DFT results

DFT-r2SCAN predicts that Mn2CoNi(100) surface (I-4m2) (slab thickness = 5.2 Å) has a density of states within about 0.2 eV of the Fermi energy of 0.552 states/eV per atom, a spin polarization P close to the Fermi level of -35.89 % and a largest single-site spin moment (m_max) of 4.159 Bohr magnetons.
DFT-HSE06 gives the (100) surface of MgTl2SiSe4 (I-42m) (7.9 Å film) a calculated band gap of 1.60 eV.
DFT-HSE06 gives Hf substituting for Mo in β-MoSi2 (P6222) (1 in 9) a substitution energy of 0.62 eV.
DFT (LDA) gives Re replacing Ga (Re_Ga) (3-fold site) in iron trigallide (FeGa3) (P42/mnm) (1 in every 24 substituted) (remark: doubtful) a total spin magnetic moment of the cell of 0.222 Bohr magnetons and a largest single-site spin moment (m_max) of 0.046 Bohr magnetons.
MACE-MPA-0 (machine-learned potential) gives NaRhS2(11-20) surface (P-3m1) (slab thickness = 3.6 Å) a surface energy per unit area of 0.62 J/m².
DFT (LDA) gives the (001) surface of VIr2 (I41/amd) (5.8 Å film) (remark: doubtful: it includes the strain energy of another functional's geometry) a surface energy per unit area of 3.84 J/m².
DFT-HSE06 gives Ti2NbPd8(001) surface (C2/m) (slab thickness = 6.0 Å) a density of states within about 0.2 eV of the Fermi energy of 0.474 states/eV per atom.
DFT (LDA) predicts that K2NiF4-type SRO214(001) surface (slab thickness = 6.3 Å) has a density of states within about 0.2 eV of the Fermi energy of 0.489 states/eV per atom.
DFT-HSE06 predicts that Cs3RbAu4O4 (Imm2) has a bulk modulus K of 25 GPa.
DFT-r2SCAN gives Si4CGe3 (Cm) a volume of 18.2 Å³ per atom.
DFT-HSE06 gives Pd3InSn(100) surface (C2/m) (slab thickness = 4.9 Å) an E_vac − EF of 4.55 eV.
PET-OMAD-S (machine-learned potential) predicts that La8IrPt5 (I-4) has an elastic stiffness c11 of 87.38 GPa, an elastic stiffness c12 of 61.85 GPa, an elastic stiffness c13 of 60.85 GPa, an elastic stiffness c33 of 83.58 GPa and an elastic stiffness c44 of -0.25 GPa.